| compound | space group | system | functional | remark | result |
|---|---|---|---|---|---|
| wurtzite AlN | - | B incorporated on the Al sublattice, isotropic average, with 1e20 neutral defects per cm³ | r2SCAN + T-matrix and Boltzmann transport | this method missed its lab check | reduction in lattice thermal conductivity at 300 K 24 %; additional thermal resistivity at 300 K 0.94 m K/kW |
| fluorine-passivated α-Al2O3(0001) with 15.3 fluorine atoms per nm² | - | reaction Al(OCH3)* + F* + Si(CH3)3(OCH3)(g) → Al(OCH3)2* + SiF(CH3)3(g) at a top Al atom (originally bonded to 3 O and 3 F), A = 1.37 nm² per surface cell | RPBE//r2SCAN+rVV10 | not checked against measurements; a state may be metastable | reaction energy ΔE for taking up the ligand 0.11 eV |
| amorphous HfO2 with 6.7 OH per nm² | - | reaction [CHO2]* + HfCl4 → Cl* + [CHO2]HfCl3* at a full inhibitor layer of HCOOH (bound by HCOOH + OH* → CHO2* + H2O; 6.7 per nm²), 1.19 nm² cell, gas at 10 Pa | transition-state theory on ωB97M-V//r2SCAN+rVV10 | not checked against measurements; from a constrained structure, not a true saddle; one patch of a glass that a learned potential made; the constraint may raise the top; the top lies beyond the product, and no barrier on the way was located; with estimated vibrations | log10(forward TOF / s⁻¹) at 250 °C, without the back reaction 4.1 |
| gallium nitride (GaN) | P63mc | substitutional Sb on the Ga site at the (11-20) prismatic stacking fault, fault vector 1/2[1-101], defect charge q = 0 | PBEsol on r2SCAN geometries | not checked against measurements | ΔE_seg (site adjacent to the fault plane, nearest position, negative = segregation favored) -1.484 eV |
| the aqueous cleavage of the Nb-O bond of NbO(OH)2-ONbO(OH)2 (a cluster model of Nb2O5) by HF | - | 3 further explicit waters, etchant at 1 mol/L, a path on which the metal first binds the new group | LC-ωPBE-D3(BJ)/SMD//B3LYP-D4 | this method missed its lab check; no saddle was found, so a constrained structure stands in for it; includes the metal's uptake of water; the metal may hold too few waters; forms with a further bridge, which can be much lower, were left out | G_rel(TS2) at 25 °C (Nb–O bond rupture, isolated reactants = 0) -10.1 kJ/mol |
| gas-phase dissociative ionization e⁻ + ZrCpCl2 → ZrCl2 + Cp⁺ + 2 e⁻ | - | - | PBE0-D3(BJ)//ωB97X-D3(BJ) | not checked against measurements | 0 K thermochemical limit for the reaction 12.95 eV |
| intermetallic RbIn4 | I4/mmm | r2SCAN-relaxed structure | r2SCAN + SOC | - | a-axis ρ₀λ figure of merit in the constant-mean-free-path approximation 17.8 ×10⁻¹⁶ Ω m²; (ρ₀λ)_c, constant mean free path 58.0 ×10⁻¹⁶ Ω m²; resistivity times electron mean free path (same λ for all states, from the directional mean of the conductivity) 23.2 ×10⁻¹⁶ Ω m² |
| gas-phase reaction [Y(SiH3)3]2 → 2 Y(SiH3)3 | - | - | PBE0-D3(BJ) | not checked against measurements | 298 K dissociation enthalpy 374.3 kJ/mol; ΔS(298 K, 1 bar) for the reaction 280 J/(mol K) |
| α-AlF3(01-12), five-coordinated site | - | reaction Al* + 3 F* + 2 CH4(g) → Al vacancy + AlF(CH3)2(g) + 2 HF(g) at a top Al atom (originally bonded to 5 F), A = 1.92 nm² per surface cell | ωB97M-V//r2SCAN+rVV10 | r2SCAN+rVV10 missed its lab check on which materials etch | overall reaction energy per atom removed 9.13 eV |
| H interstitial in an Pt(111)/amorphous HfO2/Pt(111) stack | - | 1.9 Å from the terminating plane of the electrode at interface 1, density per area 9.9×10¹³ cm⁻² | DFT (r2SCAN) | one site in one model; only its sign was checked against measurements | change in the barrier to electrons at the gate electrode (positive when the effective work function goes up) -0.16 eV |
| PtSi | Pnma | free-standing 0.74 nm diameter [100] nanowire, 16 atoms per repeat, as Pt8Si8, 300 K, current along the wire | RPBE on rescaled r2SCAN geometries | not checked against measurements; partly reconstructed from the ideal cut; gapped, so only thermal carriers conduct and the value is very unsure | ballistic conductance 0.625 G₀; Sharvin conductance per unit area 0.110 ×10¹⁵ S/m²; ballistic conductance per area normalized to the bulk value 0.254; ratio of electrical conductivity to that of the bulk for a common constant relaxation time 0.0544 |
| the gas-phase dissociative ionization e⁻ + BEtCl → BEt + Cl⁺ + 2 e⁻ | - | - | CCSD(T)//ωB97X-D3(BJ) | not checked against measurements | 0 K thermochemical limit for the reaction 16.89 eV |
| aqueous [Ce(C3H3O4)(H2O)7]²⁺ | - | capped square antiprismatic, doublet, ligand bound by 2 carboxyl O, protonated at carboxyl O; ligand, in any protonation state: malonate | ωB97M-V/SMD//B3LYP-D4 with no outer waters | - | WBI_min(Ce–O_carboxyl) 0.28; largest Wiberg bond index between Ce and a carboxyl O of the ligand 0.29; smallest WBI between Ce and a coordinated water molecule 0.29; WBI_max(Ce–OH₂) 0.30 |
| aqueous [CrO3F]⁻ | - | tetrahedral, singlet | ωB97M-V/SMD//B3LYP-D4 with no outer waters | - | Cr–F Wiberg BO 0.55; WBI(Cr–O_oxo) 1.59 |
| elementary step Ru(CH2CHCH2)* + * → Ru(CH2CHCH)* + H* on Ru(0001) | - | - | optB88-vdW//rev-vdW-DF2 | the same calculation in rev-vdW-DF2 missed its lab check | reaction barrier measured from the adsorbed reactant 0.57 eV |
| 2H-WSe2 | - | complex formed by N incorporated on the Se sublattice and interstitial H, 2H polytype, at the measured lattice, charge 0, atom: Se with 3 W at 2.52 to 2.54 Å, 3.2 Å from the defect | HSE06 ΔSCF on r2SCAN geometries | such values missed their lab check, which had only other elements | E_B(Se 3d) − E_B(Se 3d, perfect crystal) -0.04 eV |
| corundum-type Ga2O3 | - | interstitial Al, at the chemical-potential limit giving the lowest formation energy, Δμ(Al) = -3.27 eV (elemental reference) | r2SCAN with HSE06 band edges + a hydrogenic model with r2SCAN's band mass | a lower state may be missing; not checked against measurements | E_f(q = +2, E_F = E_VBM) -2.63 eV; E_f(q = +1, E_F = E_VBM) 1.93 eV; E_f(q = 0, E_F = E_VBM) 6.55 eV |
| ζ-Nb2O5 | - | interstitial Mo | G0W0@r2SCAN + r2SCAN relaxation energies | a lower state may be missing; less sure for a partly filled d or f shell; a charge may not be stable; the host's gap is unsure; not converged with the cell's size; not checked against measurements | (2+/+) level relative to the valence band maximum 3.01 eV |
| adsorbate-free Mo(110) | - | Cl atom (bonded to 3 Mo of the surface; one of 4 alike) of reacted SnCl4 (split into Sn (on Mo) and 4 × Cl (on Mo)), at a coverage of 0.89/nm² | r2SCAN ΔSCF on r2SCAN+rVV10 geometries | not checked against measurements; other products may be lower | Cl 2p3/2 XPS chemical shift referenced to Cl bonded to Sn in the free SnCl4 molecule after addition of the adsorbate-free surface's work function -2.31 eV; initial-state term of ΔE_B(Cl 2p3/2) relative to Cl attached to Sn in SnCl4 gas, after adding the work function Φ of the adsorbate-free surface 0.55 eV; final-state contribution to the Cl 2p3/2 core-level shift relative to Cl bonded to Sn in gas-phase SnCl4, with the work function of the adsorbate-free surface added -2.86 eV |
| clean tungsten (110) surface | - | inhibitor layer of butylamine (bound by BuNH2 → C4H10N* + ½ H2), 1.48 nm² supercell, coverage of 0.7 molecules/nm² | r2SCAN+rVV10 | this form may be reached only by further steps | average N-W bond length to the surface 2.18 Å; mean net Bader charge of the largest adsorbed fragment per molecule -0.55 e; μ_cell(inhibited) − μ_cell(uninhibited), positive for the positive end outward 0.48 e Å |
| homogeneous gas reaction in which PtCl2(CO)2 oxidatively adds HCl to afford PtHCl3(CO)2 | - | - | transition-state theory with Eckart tunneling on PBE0-D3(BJ)//ωB97X-D3(BJ) | the same calculation in ωB97M-V missed its lab check on rates; may be far slower at low pressure | log10 rate constant (cm3 molecule-1 s-1, 100 °C, high-P limit) -40.8; log10 rate constant (cm3 molecule-1 s-1, 200 °C, high-P limit) -35.0; log10 rate constant (cm3 molecule-1 s-1, 300 °C, high-P limit) -31.1; log10 rate constant (cm3 molecule-1 s-1, 400 °C, high-P limit) -28.4 |
| La-doped wurtzite GaN with La on 8.33% of cation sites | - | (0001) epitaxial film, biaxial strain of +1%, alloy modelled by one Ga44La4N48 SQS, spatially uniform P reversal passing through hexagonal BN-like layers | DFT (LDA) | the same calculation in r2SCAN+rVV10 missed its lab check; real films switch at far lower fields | intrinsic coercive field from the maximum slope of the switching path, forward 38.9 MV/cm; intrinsic E_c from the steepest slope of the path (backward) 38.4 MV/cm |
| single Ta-for-Ti substitution 4.0 Å under the terminating Al plane of Al3Ti(110) | - | - | BEEF-vdW on rescaled rev-vdW-DF2 geometries | the same calculation in rev-vdW-DF2 missed its lab check on pure metals | reaction energy ΔE for host + Ta(s) → Ta-substituted host + Ti(s) 0.23 eV |
| gaseous TaCl2Br3⁻ | - | doublet, anion of: tribromodichlorotantalum | ωB97X-D3(BJ) | - | lowest Hirshfeld atomic spin density among the Cl atoms 0.00; maximum Hirshfeld spin population ρ_s(Cl) 0.07; lowest Hirshfeld atomic spin density among the Br atoms 0.04; maximum Hirshfeld spin population ρ_s(Br) 0.06 |
| B1 MgO | - | interstitial As, in the q = +3 charge state | DFT (r2SCAN) | - | d_As–O (3 nearest O) 1.79 Å; As–O bond-stretching stiffness for each of the 3 O atoms closest to As 18.5 eV/Å²; d(As–Mg) to the closest Mg atom 2.22 Å; spring constant for stretching between arsenic and the closest magnesium atom 16.6 eV/Å² |
| surface dissociation step SiCl3I* + * → SiCl2I* + Cl* on Ni/Si-terminated NiSi(111) | - | - | rev-vdW-DF2 | - | d_TS(Si-Cl), breaking bond 2.47 Å; transition-state imaginary-mode wavenumber with immobile slab atoms, sign dropped 149 cm^-1; net adsorbate charge at the transition state from Bader analysis -0.53 e; zero-point energy contribution to the forward activation barrier -0.05 eV |
| the aqueous cleavage of the Si-O bond of Si(OH)F2-OSiH3 (a cluster model of SiO2) by HF2⁻ | - | 4 further explicit waters, etchant at 1 mol/L, associative path | PBE0-D3(BJ)/SMD//B3LYP-D4 | this method missed its lab check | G_rel of the reactant complex (RC) at 25 °C, with the infinitely separated reactants set to zero 13.0 kJ/mol; ΔG(separated reactants → TS1) for Si-F formation with 2 H transfers at 25 °C 26.9 kJ/mol; Gibbs energy change from the separated reactants to the first intermediate (adduct) at 25 °C -4.5 kJ/mol; Gibbs free energy of TS2 (Si–F bond formation with H transfer) relative to the separated reactants at 25 °C 29.7 kJ/mol; ΔG of the second intermediate vs. separated reactants (adduct, 25 °C) 13.5 kJ/mol; ΔG(separated reactants → adduct IM3) at 25 °C 7.0 kJ/mol |
| amorphous Si3N4 with 4.3 NH2 and 4.3 NH per nm² | - | surface N atom (bonded to 3 Si, and to W of the adsorbate; 1.5 Å below the adsorbate-free surface's top heavy atom) beside intact adsorbed WF6, coverage 0.86 per nm² | r2SCAN+rVV10 | one small patch, and a learned potential made the glass; the surface is metastable, as it has a lower form; partly dissociated, with a bond stretched by over 18% | smallest bonded N–Si distance 1.80 Å; maximum bond distance r_max(N–Si) 1.90 Å; d(N–W_ads) 2.18 Å |
| Si22C22O33H66 supercell representing low-k OSG (SiCOH) with one terminal methyl per Si | - | one N2 molecule, diffusion bottleneck in a single cell, its center 1.81 Å from the closest atom of the guest-free glass, closest contact d(N–H) = 2.46 Å | r2SCAN on r2SCAN+rVV10 geometries | not checked against measurements; the glass is a bond-switching model; one of the path's saddles is unconfirmed, so the barrier may be too low | permeation barrier (highest point on the lowest-barrier path through the glass, relative to the free gas) 0.39 eV; activation energy for diffusion, from the most stable site to the top of the easiest path through the glass 0.41 eV |
| O-vacancy defect near the interface of an amorphous ZrO2 film on amorphous SiO2 | - | 0.3 Å into the amorphous ZrO2 from interface 1, total charge 0, reaction: the O vacancy + H2 → 2 H on its cations | r2SCAN+rVV10 | one path at one site in one model; the H2 is bound to the site; may include a change elsewhere in the stack; the reactants have a lower arrangement; not checked against measurements | E_IS relative to neutral site + H2(g) 0.35 eV |
| Ag_5 on clean InP(110) | - | unreacted adsorbed state | DFT (PBEsol) | the same calculation in r2SCAN+rVV10 missed its lab check; may include a change of the surface itself; rests on an intact structure that is metastable against reacting with the surface; the flat form isn't level | energy of the heaped or upright form less the flat-lying form 0.30 eV |
| amorphous In-Ga-Zn oxide (In:Ga:Zn = 10:1:1) | - | O atom (bonded to 2 In and 2 Zn at 1.92 to 2.43 Å), defect-free, quenched sample 2 | r2SCAN with semicore states | such values missed their lab check; a learned potential made the glass | electric quadrupole coupling constant C_Q of the O-17 nucleus 2.99 MHz |